Simulation summary

## amorphous InGaZnO4 of low density (5.53 g/cm³), O atom (bonded to 1 In, 1 Ga and 2 Zn at 1.88 to 2.37 Å), defect-free, quenched sample 3
HSE06 on r2SCAN geometries results
remark: such values missed their lab check; a learned potential made the glass; the sign means little, as η is near 1
NQCC C_Q for ¹⁷O: -4.04 MHz

## elementary step Al(CH3)Br2* + * → Al(CH3)Br* + Br* on Mo(110)
harmonic transition-state theory on RPBE//rev-vdW-DF2 results
remark: a bond is so stretched that an adsorbate may be little more than its pieces; no saddle, as the path falls straight to the products; a reactant or product has no intact minimum; further bonds break past the saddle
common logarithm of the rate constant of the back reaction in s⁻¹ per site, at 300 °C and unit coverages: 5.4

## α-cristobalite SiO2(101) surface with 4.9 single silanol groups per nm², N atom (in C10H26HfN3; bonded to H, C and Hf; accepting an H bond from O) of the adsorbed product of the step O-Hf(NEt2)3* → O-Hf(NHEt)(NEt2)2* + CH2=CH2 (earlier: Hf(NEt2)4 binds at O-H and loses NEt2 as HNEt2), coverage 0.61 per nm²
HSE06 ΔSCF on r2SCAN+rVV10 geometries results
remark: its lab check passed, but had no case like this; the product may have lower forms
N 1s binding energy (referenced to the vacuum level of the adsorbate-free surface, calibrated to one measured line): 403.13 eV

## CCNH2* dissociation into CNH2* and C* on Co(0001)
optB88-vdW//rev-vdW-DF2 results
remark: the same calculation in rev-vdW-DF2 missed its lab check
activation energy from the adsorbed reactant: 0.95 eV

## monoclinic HfO2 in #14, La at the Hf position (LaHf), charge +2, spin 3/2, about C1 symmetry, nucleus: Hf with 7 O at 2.00 to 2.31 Å, 6.61 Å from the atom with the most spin
DD-PBE0 on HSE06 geometries results
remark: a lower, rearranged state exists
atomic spin population (Voronoi partitioning): -0.013 electrons

## O vacancy in the vicinity of the a-In2O3/a-HfO2 interface, 6.5 Å into the amorphous In2O3 from interface 2, total charge 0, reaction: the O vacancy + H2 → 2 H on its cations
HSE06 + transition-state theory with a kT/h prefactor results
remark: one path at one site in one model; not checked against measurements
log10(k_forward [s⁻¹]), ZPE included, at 125 °C: 8.1
log10(k_forward [s⁻¹]), ZPE included, at 400 °C: 10.3
zero-point-corrected log10 of the reverse reaction rate in s⁻¹ at 125 °C: 3.0
zero-point-corrected log10 of the reverse reaction rate in s⁻¹ at 400 °C: 7.3

## orthorhombic NbNiSi in #62, r2SCAN structure, axes b < a < c
DFT-r2SCAN results
ballistic conductance per unit area across the (111) plane: 0.392 ×10¹⁵ S/m²

## reaction AlCpI2* → AlI2* + (Cp)* on Al-terminated γ-TiAl(110)
rev-vdW-DF2 results
remark: this method missed its lab check; no saddle was found on the path
top of the proposed energy profile, referenced to the adsorbed reactant: 0.73 eV
E_a,app along the proposed path (gas-phase reactant as reference): -1.19 eV